Calculated properties

[r2SCAN shifted to the HSE06 gap] double perovskite calcium orthotellurate: long-wavelength limit of the optical refractive index n_∞ = 1.82, ion-clamped dielectric constant = 3.30, index of refraction n for 589 nm light = 1.84, optical birefringence (λ → ∞) = 0.017, birefringence at 589 nm = 0.018, Abbe number = 51
[r2SCAN+U shifted to the HSE06 gap] CrPaGe2O8 (I-4m2): long-wavelength limit of the optical refractive index n_∞ = 2.06, ion-clamped dielectric constant = 4.24, index of refraction n for 589 nm light = 2.13, optical birefringence (λ → ∞) = 0.004, birefringence at 589 nm = 0.021, Abbe number = 17
[r2SCAN+U shifted to the HSE06 gap] SrCmVO4 (Aem2): long-wavelength limit of the optical refractive index n_∞ = 2.20, ion-clamped dielectric constant = 4.82, index of refraction n for 589 nm light = 2.35, optical birefringence (λ → ∞) = 0.159, birefringence at 589 nm = 0.332, direct optical absorption onset E_onset at 1 μm⁻¹ = 2.56 eV
[r2SCAN shifted to the HSE06 gap] KZnBr3·2H2O (P2_1/c): long-wavelength limit of the optical refractive index n_∞ = 1.67, ion-clamped dielectric constant = 2.79, index of refraction n for 589 nm light = 1.70, optical birefringence (λ → ∞) = 0.047, birefringence at 589 nm = 0.053, Abbe number = 37
[r2SCAN shifted to the HSE06 gap] LiAgIrF6 (C2/c): long-wavelength limit of the optical refractive index n_∞ = 1.91, ion-clamped dielectric constant = 3.64, index of refraction n for 589 nm light = 1.64, optical birefringence (λ → ∞) = 0.361, birefringence at 589 nm = 0.153, direct optical absorption onset E_onset at 1 μm⁻¹ = 1.66 eV
[r2SCAN+rVV10 shifted to the HSE06 gap] TlSrNbS4 (P2_1/m): long-wavelength limit of the optical refractive index n_∞ = 2.41, ion-clamped dielectric constant = 5.82, index of refraction n for 589 nm light = 2.59, optical birefringence (λ → ∞) = 0.033, birefringence at 589 nm = 0.023, Abbe number = 10
[r2SCAN shifted to the HSE06 gap + spin-orbit coupling] PbMgS2 (R-3m): long-wavelength limit of the optical refractive index n_∞ = 2.96, ion-clamped dielectric constant = 8.77, index of refraction n for 589 nm light = 3.39, optical birefringence (λ → ∞) = 0.253, birefringence at 589 nm = 0.352, direct optical absorption onset E_onset at 1 μm⁻¹ = 1.98 eV
[r2SCAN shifted to the HSE06 gap + spin-orbit coupling] Ca12Bi4PN3 (Im-3m): long-wavelength limit of the optical refractive index n_∞ = 3.25, ion-clamped dielectric constant = 10.6, index of refraction n for 589 nm light = 3.39, direct optical absorption onset E_onset at 1 μm⁻¹ = 0.62 eV, theoretical absorption onset relative to the band gap = 0.03 eV, direct optical absorption onset E_onset at 10 μm⁻¹ = 1.63 eV
[r2SCAN shifted to the HSE06 gap] Gd3Bi5O12 (I-43m): long-wavelength limit of the optical refractive index n_∞ = 2.19, ion-clamped dielectric constant = 4.78, index of refraction n for 589 nm light = 2.27, Abbe number = 18, direct optical absorption onset E_onset at 1 μm⁻¹ = 3.87 eV, theoretical absorption onset relative to the band gap = 0.01 eV
[r2SCAN shifted to the HSE06 gap] NiSc7Cl12 (R-3): long-wavelength limit of the optical refractive index n_∞ = 2.61, ion-clamped dielectric constant = 6.81, index of refraction n for 589 nm light = 2.28, optical birefringence (λ → ∞) = 0.218, birefringence at 589 nm = 0.814, direct optical absorption onset E_onset at 1 μm⁻¹ = 1.08 eV
[r2SCAN+rVV10 shifted to the HSE06 gap] C17H19NO2 (P2_1): long-wavelength limit of the optical refractive index n_∞ = 1.78, ion-clamped dielectric constant = 3.15, index of refraction n for 589 nm light = 1.83, optical birefringence (λ → ∞) = 0.198, birefringence at 589 nm = 0.245, Abbe number = 18
[r2SCAN+U shifted to the HSE06 gap] TiP3O9 (Cc): long-wavelength limit of the optical refractive index n_∞ = 1.63, ion-clamped dielectric constant = 2.64, index of refraction n for 589 nm light = 1.64, optical birefringence (λ → ∞) = 0.020, birefringence at 589 nm = 0.021, Abbe number = 52
[r2SCAN shifted to the HSE06 gap] Hf3Ni4Bi4 (I-42m): long-wavelength limit of the optical refractive index n_∞ = 4.45, ion-clamped dielectric constant = 19.8, index of refraction n for 589 nm light = 5.34, optical birefringence (λ → ∞) = 0.064, birefringence at 589 nm = 0.479, direct optical absorption onset E_onset at 1 μm⁻¹ = 1.23 eV
[r2SCAN shifted to the HSE06 gap] BaPb2Ti2O7 (R32): long-wavelength limit of the optical refractive index n_∞ = 1.98, ion-clamped dielectric constant = 3.91, index of refraction n for 589 nm light = 2.04, optical birefringence (λ → ∞) = 0.106, birefringence at 589 nm = 0.120, Abbe number = 23
[r2SCAN shifted to the HSE06 gap] Gd3BiO4Cl4 (Amm2): long-wavelength limit of the optical refractive index n_∞ = 2.05, ion-clamped dielectric constant = 4.20, index of refraction n for 589 nm light = 2.09, optical birefringence (λ → ∞) = 0.060, birefringence at 589 nm = 0.063, Abbe number = 38
[r2SCAN+rVV10 shifted to the HSE06 gap] Tl2Se5 (C2/m): long-wavelength limit of the optical refractive index n_∞ = 3.88, ion-clamped dielectric constant = 15.1, index of refraction n for 589 nm light = 4.34, optical birefringence (λ → ∞) = 0.689, birefringence at 589 nm = 1.399, direct optical absorption onset E_onset at 1 μm⁻¹ = 0.87 eV
[r2SCAN+rVV10 shifted to the HSE06 gap] C11H20Cl2GeN2 (Cc): long-wavelength limit of the optical refractive index n_∞ = 1.70, ion-clamped dielectric constant = 2.91, index of refraction n for 589 nm light = 1.74, optical birefringence (λ → ∞) = 0.091, birefringence at 589 nm = 0.097, Abbe number = 31
[r2SCAN shifted to the HSE06 gap] K3YSb2O6 (P-3m1): long-wavelength limit of the optical refractive index n_∞ = 1.85, ion-clamped dielectric constant = 3.42, index of refraction n for 589 nm light = 1.90, optical birefringence (λ → ∞) = 0.077, birefringence at 589 nm = 0.096, Abbe number = 21
[r2SCAN+rVV10 shifted to the HSE06 gap] Cs3CaMg2Cl9 (P-3m1): long-wavelength limit of the optical refractive index n_∞ = 1.71, ion-clamped dielectric constant = 2.93, index of refraction n for 589 nm light = 1.73, optical birefringence (λ → ∞) = 0.000, birefringence at 589 nm = 0.000, Abbe number = 49
[r2SCAN+U shifted to the HSE06 gap] Na3V(SO4)3 (P-1): long-wavelength limit of the optical refractive index n_∞ = 1.61, ion-clamped dielectric constant = 2.60, index of refraction n for 589 nm light = 1.63, optical birefringence (λ → ∞) = 0.021, birefringence at 589 nm = 0.030, Abbe number = 39
[r2SCAN shifted to the HSE06 gap] MnTh2N4 (I4/mmm): long-wavelength limit of the optical refractive index n_∞ = 3.58, ion-clamped dielectric constant = 12.8, index of refraction n for 589 nm light = 3.70, optical birefringence (λ → ∞) = 0.096, birefringence at 589 nm = 0.253, direct optical absorption onset E_onset at 1 μm⁻¹ = 0.94 eV
[r2SCAN shifted to the HSE06 gap] β-strontium uranate: long-wavelength limit of the optical refractive index n_∞ = 2.01, ion-clamped dielectric constant = 4.04, index of refraction n for 589 nm light = 2.06, optical birefringence (λ → ∞) = 0.054, birefringence at 589 nm = 0.043, Abbe number = 29
[r2SCAN shifted to the HSE06 gap] BaLuHO2 (P3_221): long-wavelength limit of the optical refractive index n_∞ = 1.98, ion-clamped dielectric constant = 3.92, index of refraction n for 589 nm light = 2.02, optical birefringence (λ → ∞) = 0.045, birefringence at 589 nm = 0.051, Abbe number = 33
[r2SCAN+rVV10 shifted to the HSE06 gap] C10H17Cl5ORuS2 (P-1): long-wavelength limit of the optical refractive index n_∞ = 1.79, ion-clamped dielectric constant = 3.21, index of refraction n for 589 nm light = 1.82, optical birefringence (λ → ∞) = 0.069, birefringence at 589 nm = 0.072, Abbe number = 34